Computed values

formula & space group & case & method & remark & result \\
\hline
tetragonal (P42/nmc) Hf0.5Zr0.5O2 with Ta on 12.5% of the cation sites and N on 6.25% of the anion sites & - & stress-free, one quasi-random Hf14Zr14Ta4O60N4 cell & r²SCAN+rVV10 & this method missed its lab check & relative energy with respect to the ferroelectric Pca2_1 phase 54.6 meV per formula unit \\
surface reaction Ta(CH$_3$O)$_4$(NH)(a) → Ta(CH$_3$O)$_4$N(a) + H(a) on the N termination of ε-TaN(10$\bar{1}$1) & - & - & rev-vdW-DF2 & this method missed its lab check & forward activation barrier from the adsorbed reactant 0.94 eV \\
clean Pt(111) surface & - & C atom (in CH3Ga; bonded to 3 H and Ga) of reacted GaMe3 (split into CH3Ga (on Pt) and 2 × CH3 (on Pt)), adsorbed at an areal density of 0.94/nm² & RPBE ΔSCF on r²SCAN+rVV10 geometries & not checked against measurements; other products may be lower & E$_B$(C 1s) + Φ(adsorbate-free surface) − E$_B$(C 1s, C bonded to 3 H and Ga in gas-phase GaMe3) -0.34 eV \\
N diffusion in tetragonal WSi$_2$ from the subsurface toward the Si-terminated (112) facet & - & 9.7 nitrogen adatoms per square nanometer (8 per cell), all left on the surface but the most weakly bound, which reaches its best buried site no deeper than 2.15 Å from its best site 2.15 to 4.3 Å down & r²SCAN+rVV10 + harmonic transition-state theory on rescaled rev-vdW-DF2 geometries and vibrations & not checked against measurements; the layer reconstructs the surface, and other reconstructions may be lower & log₁₀(k/s⁻¹) at 200 °C 3.8; log₁₀(k/s⁻¹) at 300 °C 5.4; log₁₀(k/s⁻¹) at 400 °C 6.6 \\
amorphous In-Ga-O with In:Ga = 1:2 & - & O atom (bonded to 1 In and 2 Ga; 2.92 Å from the defect) at interstitial H (charge +1; as a hydroxyl; nearest metals Ga at 2.5 Å, In at 2.6 Å, Ga at 2.7 Å, Ga at 2.8 Å and In at 3.2 Å) & DFT (r2SCAN) & such values missed their lab check; a learned potential made the glass & C_Q(¹⁷O) 5.05 MHz; asymmetry parameter η of the electric field gradient tensor 0.32 \\
electrically neutral 180° domain boundary in a monolayer of TiOI$_2$ in the NbOI$_2$ structure type & - & started between two chains, two walls per 2 cells & DFT (LDA) & not checked against measurements; the wall may be at a saddle, and functionals differ widely & polar displacement ratio u$_{max}$/u$_0$ (peak between walls over uniform layer) 0.97 \\
Mo & Im$\bar{3}$m & random distribution of Ti on the Mo sublattice, 12.0 defects per 100 lattice sites & DFT-PBEsol & - & smallest nearest-neighbour separation between titanium atoms 2.73 Å; smallest separation between any titanium atom and its nearest molybdenum neighbour 2.67 Å; smallest nearest-neighbour separation between molybdenum atoms 2.65 Å \\
TiN(111) where the next N layer is entirely NH & - & reaction N-H* + SiH2(NEt2)2 → N-SiH2(NEt2)* + HNEt2 (first ligand exchange), slab model with a 0.93 nm² lateral cell & RPBE//r²SCAN+rVV10 & r2SCAN+rVV10 missed its lab check on barriers; a higher saddle may lie on the way; crowded by its periodic images & transition-state energy relative to the adsorbed state 1.65 eV; E$_{TS}$ − E(separated reactants) 2.20 eV \\
AlN & - & C–B defect pair (C$_\text{N}$–B$_\text{Al}$), charge +2, spin 1/2, about Cs symmetry, nucleus: Al with 4 N at 1.88 to 1.93 Å, 4.97 Å from the atom with the most spin, mean of 2 alike & PBEsol on HSE06 geometries & - & atomic spin population (Voronoi partitioning) 0.003 electrons \\
wet acid-etch step in which aqueous H$_3$O⁺ hydrolyses the Si-O bond of Si(C$_2$H$_5$)(CH$_3$)$_2$-OSiH$_3$ (silylated oxide or low-k film cluster model) & - & direct reaction in 1 M etchant without forming an adduct, 3 extra explicit solvent waters & LC-ωPBE-D3(BJ)/SMD//B3LYP-D4 & this method missed its lab check; probably too high, as the hydronium must stay beside the bond & G(reactant complex) − G(separated reactants) at 25 °C 35.1 kJ/mol; Gibbs energy at 25 °C of the activated complex (forming Si···O, breaking Si···O, transfer of 2 H) minus that of the isolated reactants 101.5 kJ/mol; free energy of the product complex with respect to the isolated reactants at 25 °C 53.1 kJ/mol \\
the aqueous cleavage of the Si-O bond of SiH(SiH3)2-OH (a cluster model of silicon) by water (helped by H3PO4) & - & 3 further explicit waters, etchant at 1 mol/L, associative path & r²SCAN-D4/SMD//B3LYP-D4 & this method missed its lab check; in ωB97M-V/SMD it lies below a neighboring minimum, so is no barrier from that side & free energy of the second transition state (Si–O bond breaking and hydrogen transfer) with respect to the isolated reactants at 25 °C 63.6 kJ/mol \\
a-InGaZnO (In:Ga:Zn = 1:1:2) & - & O atom (neighbours Ga at 1.86 Å (which has 4 O), Zn at 1.92 Å (4 O), In at 2.16 Å (6 O); 2.36 Å from the defect) at interstitial H (charge -1; as H on metal; nearest metals Zn at 1.6 Å, Ga at 1.8 Å, Zn at 2.9 Å, Ga at 3.0 Å and Ga at 3.3 Å) & LAK on r²SCAN geometries & such values missed their lab check; a learned potential made the glass; usually not the lowest form at this charge; includes a lasting rearrangement of the glass & C_Q(¹⁷O) 4.79 MHz; asymmetry parameter η of the electric field gradient tensor 0.51 \\
a-SiO$_2$ terminated by OH at an areal density of 4.1 nm⁻² & - & band of the O-H stretch of hydrogen-bonded OH bonded to Si (the 2nd highest in wavenumber of 3 such; one mode per cell) at the reacting site after the step O-H* + SiMe3(NEt2) → O-SiMe2(NEt2)* + CH4, computational cell 1.5 nm² in area & DFT-PBEsol & such values missed their lab check in r2SCAN+rVV10; one small patch, and a learned potential made the glass; the product may have lower forms & harmonic vibrational wavenumber ν̃ 3011 1/cm \\
Mo(110)/w-Al$_{0.67}$Sc$_{0.33}$N(0001)/Mo(110) capacitor in short circuit & - & 8 cation planes thick, ordered alloy with zigzag chains of the rarer cation, bcc Mo strained to fit the film, abrupt single-domain model, with Ru in place of the metal of the electrode's first plane at its top interface, polarized toward the top interface, at the interface that the polarization points away from & r²SCAN+rVV10 & not checked against measurements; an electrode reconstructed & areal density of Sc(film)–Mo(electrode) contacts 15.7 per nm²; d$_{min}$(Sc_film–Mo_electrode) 2.75 Å; mean interfacial bond length between film Sc and electrode Mo 3.28 Å \\
hydroxylated (0001) surface of α-Al$_2$O$_3$ at a bridging OH coverage of 15.3 nm⁻² & - & band of the bend of OH bonded to two Al and Hf (mixed with the bend of OH bonded to two Al; the higher in wavenumber of 2 such; one mode per cell) at the reacting site before the step O-H* + (O)2HfCl2* → (O)3HfCl* + HCl (earlier: HfCl4 binds at O-H and loses Cl as HCl, then the grafted group loses Cl as HCl to another O-H), computational cell 1.4 nm² in area & rev-vdW-DF2 & such values missed their lab check in r2SCAN+rVV10 & harmonic vibrational wavenumber ν̃ 829 1/cm \\
a parallel bilayer of MgBr2 on GaSe in AbbA BcA stacking & - & sites lettered from the bottom, anions in capitals, strained to a common lattice & optB86b-vdW & not checked against measurements & VBM energy with the top-side vacuum level set to zero -5.810 eV; E$_{CBM}$ − E$_{vac}$ (top side) -3.968 eV \\